Simulation summary

[DD-PBE0 on HSE06 geometries] diamond cubic Si, chromium–gallium complex (Cr_{i}–Ga_{Si}), net charge +1, S = 2 spin state, roughly Cs-symmetric: total spin population on the Cr atoms = 3.42 electrons, total spin population on the Ga atoms = -0.01 electrons, total spin population on the Si atoms = 0.58 electrons
[rev-vdW-DF2] OH-terminated α-cristobalite SiO2(101) with 4.9 single Si-OH groups per nm², band of the torsion of OH bonded to Si (the lower in wavenumber of 2 such; one mode per cell) at the reacting site after the step O-SiMe3* + SiH2(NEt2)2 → O-SiH2(NEt2)* + SiMe3(NEt2) (earlier: SiMe3(NMe2) binds at O-H and loses NMe2 as HNMe2), cell area 1.6 nm² (remark: such values missed their lab check in r2SCAN+rVV10; the product may have lower forms): harmonic vibrational wavenumber ν̃ = 871 cm⁻¹
[r2SCAN ΔSCF on r2SCAN+rVV10 geometries] hydroxylated (-111) surface of monoclinic HfO2 with 2.3 terminal and 2.3 bridging OH groups per nm², surface Hf atom (bonded to 6 O, and to Cl of the adsorbate; 1.6 Å below the adsorbate-free surface's top heavy atom; one of 2 alike) beside intact adsorbed NbCl5, 0.76 nm⁻² coverage (remark: its lab check passed, but had no case like this; a bond of the surface opens; less sure for a transition metal in a compound): ΔBE(Hf 4f7/2) vs. the substrate peak = 0.19 eV, Hf 4f7/2 core-level shift excluding final-state screening, relative to the same line of the substrate = 0.21 eV, Hf 4f7/2 core-level shift from the substrate line (final-state part only) = -0.02 eV
[HSE06 at r2SCAN's lattice] wurtzite GaN in P63mc, Fe on Ga's site next to Li on Ga's site, charge -2, Cs symmetry, local vibrational mode: the highest of 9, mostly of atoms other than the defect's Li (remark: may lie within the host's longitudinal optical band): ω_harm = 763 cm⁻¹
[r2SCAN on HSE06 geometries] wurtzite AlN in P6_3mc, vacancy–scandium complex (Vac_{Al}–Sc_{Al}), charge 0, spin 3/2, about Cs symmetry, nucleus: Al with 4 N at 1.86 to 1.89 Å, 3.8 Å from the atom with the most spin, mean of 2 alike (remark: the isotropic part lacks core polarization): ²⁷Al isotropic hyperfine coupling constant = -8.02 MHz, ²⁷Al anisotropic hyperfine constant b (A∥ = a + 2b) = 0.37 MHz
[DFT (PBEsol)] hydroxylated h-La2O3(0001) (10.0 OH nm⁻²), band of the antisymmetric Si-C stretch of CH3 bonded to Si (mixed with the rock of CH3 bonded to Si; 2 modes per cell) at the reacting site after the step O-H* + SiMe3(NMe2) → O-SiMe3* + HNMe2, cell area 1.2 nm² (remark: not checked against measurements; one of several forms of this termination; the product may have lower forms; rough, from few k-points): infrared band strength per cell, summed over the two in-plane axes = 4.4 km/mol
[optB88-vdW//rev-vdW-DF2] reaction Ni(EtCp)* → Ni(cyclo[C(CHCH3)CHCHCHCH])* + H* on Al-terminated NiAl(100) (remark: this method puts whole depositions too far uphill): reaction energy E_rxn, non-interacting separate adsorbates = -0.33 eV
[r2SCAN on HSE06 geometries] zinc-blende SiGe in F-43m, silver dopant on a silicon site (Ag_{Si}), an ordered alloy, charge -1, spin 1, about C3v symmetry, nucleus: Si with 4 Ge at 2.40 Å, 7.84 Å from the atom with the most spin, mean of 6 alike (remark: the ground state is unsure; the isotropic part lacks core polarization): isotropic hyperfine interaction with the ²⁹Si nucleus = -6.68 MHz, ²⁹Si anisotropic HFCC A_aniso (A∥ = A_iso + 2A_aniso) = -1.22 MHz
[B3LYP-D4/C-PCM] third TS in breaking the Si-O bond of the SiO2 model cluster SiF3-OSiH3 with F⁻ ions in water, 4 further explicit waters, etchant at 1 mol/L, associative path; at this point: 2 H transfers: interatomic distance r(Si-O) for the bond to the departing group = 1.775 Å, imaginary frequency magnitude = 708 cm⁻¹
[r2SCAN meta-GGA] OsAl in Pm-3m, calcium dopant on an osmium site (Ca_{Os}): Ca Bader charge = 1.13 e, local magnetic moment on Ca = 0 Bohr magnetons, defect relaxation volume = 11.9 Å³, shortest calcium-aluminum distance = 2.78 Å, shortest calcium-osmium distance = 2.99 Å
[transition-state theory on HSE06-D3(BJ)//r2SCAN+rVV10 with a ωB97M-V cluster correction] beta-Si3N4 (0001) surface, 6.0 NH2/nm² + 6.0 NH/nm², reaction N-SiH2(NEt2)* + NH2 → N-SiH2(NH2)* + NEt2 (ligand's substitution by a radical; following N-H* + SiH2(NEt2)2 → N-SiH2(NEt2)* + HNEt2; the grafted Si is bonded to one NH of the surface), 1.50 nm² surface cell (remark: not checked against measurements): log10[k(300 °C)/s⁻¹], starting from the first state of the path = 8.2, log10[k(400 °C)/s⁻¹], starting from the first state of the path = 8.6
[HSE06 hybrid DFT] ScAl7N8 in Cm, gold dopant on an aluminum site (Au_{Al}), ordered compound, not a random alloy, Wyckoff site 2a, 4 × N at d_avg = 1.91 Å: zero-phonon line (ZPL) for electron capture at q = -1 = 2.87 eV, lattice relaxation energy for electron capture by the -1 charge state = 0.58 eV, ⟨ħω⟩ (e⁻ capture, initial q = -1) = 78 meV, lower limit of the Huang-Rhys parameter for electron capture at q = -1 = 7.4, classical nonradiative multiphonon (NMP) barrier for electron capture in charge state -1 = 2.25 eV, luminescence band maximum for radiative capture of an electron by the defect with charge -1 = 2.29 eV
[HSE06 hybrid DFT] c-BN, vacancy–carbon complex (Vac_{B}–C_{B}), charge 0, spin 1, about Cs symmetry, nucleus: B with 4 N at 1.52 to 1.59 Å, 1.52 Å from the atom with the most spin, mean of 2 alike: ¹¹B nuclear quadrupole coupling eQV_zz/h = -0.44 MHz, asymmetry parameter η = 0.78, spin-up minus spin-down electron count in the atom's Voronoi cell = -0.003 electrons, s-orbital spin population in the atom's PAW sphere = -0.003 electrons, p-projected spin magnetization within the atom's PAW sphere = -0.009 electrons
[ωB97M-V//ωB97X-D3(BJ)] gaseous Mn(SiH3)(CO)5, name: pentacarbonyl(silyl)manganese: C 2p weight in the excess-electron MO of the relaxed anion = 37 %, Mn 3d weight in the excess-electron MO of the relaxed anion = 27 %, O 2p weight in the excess-electron MO of the relaxed anion = 21 %, C 2s weight in the excess-electron MO of the relaxed anion = 8 %, fraction of the relaxed anion's excess-electron orbital outside the occupied free-atom shells = 5 %, rms radius of the added electron's orbital at the anion equilibrium geometry = 1.9 Å
[ωB97M-V/SMD//B3LYP-D4] neutral aqueous hydrolysis of Si(GeH3)(OH)2–GeH3 (a cluster mimicking SiGe) at the Si–Ge bond, 6 additional explicit water molecules, pure water, associative mechanism (remark: this method missed its lab check; ωB97M-V's barriers for Ge and SiGe are far above those from measured etch rates): electronic part (gas phase) of the Gibbs activation barrier at 25 °C = 14.1 kJ mol⁻¹, implicit solvation term in ΔG‡ (25 °C) = -7.9 kJ mol⁻¹, contribution of the zero-point energy change to the free energy of activation at 25 °C = 10.1 kJ mol⁻¹, finite-temperature enthalpy correction to the Gibbs free energy barrier (without ZPVE) at 25 °C = -6.7 kJ mol⁻¹, −TΔ‡S (25 °C) = 64.2 kJ mol⁻¹
[r2SCAN+rVV10//rev-vdW-DF2] solid In(C9H16NO2)3 (C9H16NO2 has SMILES CCOCCN=C(C)C=C(C)[O-]), molecular crystal, space group P21/c, Z = 4 in the primitive cell, hypothetical structure based on the Ga analogue (remark: the same calculation in rev-vdW-DF2 missed its lab check on differences between like compounds): vibrationless sublimation energy Δ_subE at 0 K = 180.2 kJ mol⁻¹, latent heat of sublimation at 298 K, estimated by subtracting 2RT from the static energy = 175.3 kJ mol⁻¹
[r2SCAN+rVV10] pristine MgO(100) surface, ligand transfer O* + NbCl5 → O-NbCl4* + Cl*, which hands Cl to a top Mg atom (originally bonded to 5 O), 1.41 nm² surface cell: zero-point vibrational energy correction to the adsorption energy before reaction = 0.01 eV
[LAK on r2SCAN geometries] amorphous In-Ga oxide (In:Ga = 1:1), O atom (bonded to 2 In and 1 Ga; 2.74 Å from the defect) at interstitial H (charge +1; as a hydroxyl; nearest metals Ga at 2.4 Å, Ga at 2.4 Å, In at 2.8 Å, In at 2.9 Å and Ga at 3.0 Å) (remark: such values missed their lab check; a learned potential made the glass; includes a lasting rearrangement of the glass): ¹⁷O quadrupole coupling constant (C_Q) = 5.94 MHz
[r2SCAN+rVV10] a regular Si-O bond near the interface of SiO2 on Si(001), 0.7 Å into the amorphous SiO2 from interface 1, total charge 0, reaction: among the atoms of Si-O + HCl, a step that breaks Cl-H and forms Si-Cl and O-H (remark: one path at one site in one model; not checked against measurements): energy change of the reaction (products minus reactants) = 1.45 eV
[r2SCAN meta-GGA] amorphous mixed oxide of indium, gallium and zinc in the atomic proportions 2:1:2, In atom (bonded to 5 O; to 6 O without the defect; 3.76 Å from the defect) at an O vacancy holding one H (charge +1; as H on metal; the missing O was bonded to 3 In and 1 Zn; nearest metals In at 1.8 Å, Zn at 2.0 Å, In at 2.2 Å, Ga at 3.5 Å and Zn at 3.7 Å) (remark: such values missed their lab check, which had only other elements; a learned potential made the glass; includes a lasting rearrangement of the glass): ¹¹⁵In C_Q = -359 MHz, electric field gradient asymmetry parameter = 0.82
[BEEF-vdW on rev-vdW-DF2 geometries] bare Ti(0001), ordered monolayer of the amine C10H6F17N (R-NH2 → RNH2*, R = 1H,1H,2H,2H-perfluorodecyl), 2.25 molecules per nm², 1 per cell (remark: not checked against measurements; r2SCAN+rVV10's magnetism here may be an artefact; without spin, though the layer may be magnetic): ΔE_rxn per molecule (vs uncoated surface + gas, negative if favourable) = -1.74 eV
[optB86b-vdW on r2SCAN geometries] Mo3Si in Pm-3n, Ga migration by the vacancy mechanism, on Mo's site, paired with a vacancy of Mo (remark: the same calculation in r2SCAN missed its lab check; an upper bound): extrinsic diffusion activation energy (fixed vacancy concentration) = 1.63 eV
[RPBE on r2SCAN geometries] VN in P-6m2, Y impurity, Δμi ≤ 0 and vacancy E_f ≥ 0 as the only bounds on the rich limits, no limits from other compounds (remark: the same calculation in r2SCAN missed its lab check; a structure wasn't relaxed in its final electronic state; this route is in doubt): activation energy for V-vacancy-mediated diffusion at equilibrium under V-rich conditions, referenced to the most stable site = 5.53 eV, activation energy for V-vacancy-mediated diffusion at equilibrium under N-rich conditions, referenced to the most stable site = 3.58 eV
[HSE06 hybrid DFT] O-vacancy defect near the interface of an amorphous HfO2 film on amorphous Al2O3, in a-HfO2 4.1 Å from interface 1, at a site bound to 3 Hf, Fermi energy at the a-HfO2 valence-band edge, against the isolated O2 molecule (remark: one site in one model; not checked against measurements): formation energy (q = +1) = 3.31 eV, formation energy (q = 0) = 6.82 eV, formation energy (q = -1) = 11.77 eV, formation energy (q = -2) = 16.86 eV
[r2SCAN ΔSCF on r2SCAN+rVV10 geometries] TiO2(101) (anatase, clean surface), surface Ti atom (bonded to 5 O, and to Cl of the adsorbate; 0.7 Å below the adsorbate-free surface's top heavy atom; one of 2 alike) beside intact adsorbed TaCl5, 0.86 nm⁻² coverage (remark: its lab check passed, but had no case like this; less sure for a transition metal in a compound): Ti 2p3/2 core-level shift excluding final-state screening, relative to the same line of the substrate = -0.21 eV
[HSE06 on r2SCAN geometries] amorphous mixed oxide of indium, gallium and zinc in the atomic proportions 3:2:1, In atom (neighbours O at 2.08, 2.11, 2.13, 2.31 and 2.41 Å; H at 1.94 Å; nearest metal In at 3.12 Å; 1.94 Å from the defect) at an O vacancy holding two H (charge +2; as one H on metal and a hydroxyl; the missing O was bonded to 3 In and 1 Ga; nearest metals In at 2.1 Å, In at 2.2 Å, Ga at 2.4 Å, In at 2.4 Å and Ga at 3.7 Å) (remark: such values missed their lab check, which had only other elements; a learned potential made the glass): ¹¹⁵In C_Q = 353 MHz, electric field gradient asymmetry parameter = 0.35
[r2SCAN+rVV10] bare monoclinic ZrO2(-111), band of the Hf-Cl stretch of Cl bonded to Hf (one mode per cell) at the reacting site before the step HfCl3* → HfCl2* + Cl* (earlier: HfCl4 dissociates at its bond to Cl), 1.3 nm² cell: average bond length for the stretching mode = 2.319 Å, Cartesian harmonic force constant k coupling the two atoms along their bond = 15.6 eV/Å²
[r2SCAN meta-GGA] HfZrO4 in Pc, oxygen–silicon complex (O_{i}–Si_{Hf}), polar orthorhombic phase, Hf and Zr in alternate (001) planes, charge +2, at a 4-fold site of O, C1 symmetry, atom: the defect's O with the shorter distance to its nearest O, with 1 O, 1 Si and 1 Zr as neighbours: highest single-atom vibrational wavenumber with all other atoms frozen = 674 cm⁻¹, Einstein wavenumber along the intermediate principal axis (all other atoms fixed) = 587 cm⁻¹, lowest principal Einstein frequency of the atom with the rest of the lattice held fixed = 289 cm⁻¹
[ωB97M-V/SMD//B3LYP-D4] the aqueous cleavage of the Si-O bond of Si(OH)3-OC(O)CH3 (a cluster model of deposited SiO2) by acid hydrolysis with H3O⁺, 3 further explicit waters, etchant at 1 mol/L, associative path (remark: this method missed its lab check; the change with temperature is unreliable; probably too high, as the hydronium must stay beside the bond): Gibbs energy of activation at 80 °C taken as the largest increase from the reactants or any preceding minimum = 71.9 kJ mol⁻¹, log10(k_Eyring/s⁻¹) per bond at 80 °C with 1 mol/L etchant = 2.2, Gibbs energy of activation at 160 °C taken as the largest increase from the reactants or any preceding minimum = 89.3 kJ mol⁻¹, log10(k_Eyring/s⁻¹) per bond at 160 °C with 1 mol/L etchant = 2.2
[optB88-vdW//rev-vdW-DF2] the reaction CH3C* → CH2C* + H* on Hf/N-terminated HfN(100) (remark: the same calculation in rev-vdW-DF2 missed its lab check): transition-state energy relative to the adsorbed reactant = 0.66 eV
[rev-vdW-DF2] the reaction cyclo[CCHCHCHCH]* → cyclo[CCCHCHCH]* + H* on Si/Ti-terminated Ti5Si3(0001) (remark: this method missed its lab check; the program warned about an electronic state): transition-state energy relative to the adsorbed reactant = 0.30 eV
[r2SCAN on HSE06 geometries] α-quartz GeO2 in P3_121, silicon–aluminum complex (Si_{Ge}–Al_{Ge}), charge 0, spin 1/2, about C1 symmetry, nucleus: Ge with 4 O at 1.72 to 1.82 Å, 1.82 Å from the atom with the most spin (remark: HSE06, which gave the structure, may spread the hole too far): ⁷³Ge quadrupolar coupling constant = -30.4 MHz, spin-up minus spin-down electron count in the atom's Voronoi cell = -0.009 electrons